DFT results

IrAgCu3 [Cm], +3.6% biaxial strain in the (001) plane, other dimensions held
functional: DFT-PBEsol
lowest zone-centre optic mode frequency (negative when imaginary): 48.53 1/cm

gray As, -2% uniaxial strain parallel to [11$\bar{2}$0]
functional: r²SCAN+D3(BJ)
lowest zone-centre optic mode frequency (negative when imaginary): 184.1 1/cm

rhombohedral In$_4$NP$_2$As [R3m], 2 GPa
functional: DFT-r2SCAN
lowest zone-centre optic mode frequency (negative when imaginary): 35.47 1/cm

cubic AlAgRb$_2$Br$_6$ [Fm$\bar{3}$m], lattice parameters set to Rb$_2$AgAlCl$_6$ values
functional: DFT-PBEsol
lowest zone-centre optic mode frequency (negative when imaginary): -46.36 1/cm
linear birefringence (e-ray index minus o-ray index): 0.000

tetragonal Cr$_2$Sr$_3$O$_6$ [I4/mmm]
functional: PET-OMat-S (machine-learned potential)
lowest zone-centre optic mode frequency (negative when imaginary): 83.45 1/cm

rhombohedral LuNaP$_2$O$_6$ [R3]
functional: DFT-PBEsol
lowest zone-centre optic mode frequency (negative when imaginary): 98.34 1/cm
relative permittivity ε$_r$ (electronic contribution, averaged over directions): 4.599
isotropically averaged refractive index n(λ → ∞): 2.144

tetragonal HfS [I4$_1$md], -1% isotropic strain within the (001) plane
functional: BEEF-vdW
lowest zone-centre optic mode frequency (negative when imaginary): 122.9 1/cm

monoclinic VMoC [P2$_1$/m]
functional: PET-OMat-S (machine-learned potential)
lowest zone-centre optic mode frequency (negative when imaginary): 178.2 1/cm